DFT results

| Compound | System | Theory | Remark | ΔBE(W 4f7/2) vs. W bonded to O and 4 Cl in WOCl4(g) [eV] |
|---|---|---|---|---|
| clean α-Al2O3(0001) surface | W atom (bonded to O and 4 Cl, and to O of the surface) of intact adsorbed WOCl4, coverage 0.73 per nm² | HSE06 ΔSCF on r²SCAN+rVV10 geometries | not checked against measurements; partly dissociated, with a bond stretched by over 18%; at best metastable, as a reacted form is lower; a bond of the surface opens; less sure, as electrons probably drifted into a level that the hole pulls down; less sure for a transition metal in a compound | -1.41 |